[r²SCAN+rVV10] Ba2Te4Th (I-42d): formation energy = -1.81 eV per atom
[r2SCAN] As4LuNi3Rh3 (P-6m2): density = 10.05 g/cm³, energy above competing phases = 43 meV/atom, cohesive energy = 4.80 eV/atom, states at Fermi level = 0.30 per eV per atom
[r2SCAN] LaYSn6 (Fm-3m): density = 7.28 g/cm³, energy above competing phases = 46 meV/atom, cohesive energy = 3.93 eV/atom, states at Fermi level = 0.68 per eV per atom
[HSE06] GaH4InP4Zn (P-421m): formation energy = -0.22 eV per atom
[r²SCAN+U] trirutile-type NiO6Sb2: volume = 11.2 Å³ per atom
[r²SCAN+rVV10] Li2NiO6Te (Pnn2): formation energy = -1.51 eV per atom
[r²SCAN+U] BFeNi2O5 (Pbam): bulk modulus = 191 GPa
[r2SCAN] As30BaCsLa32 (P422): computed band gap = 0.00 eV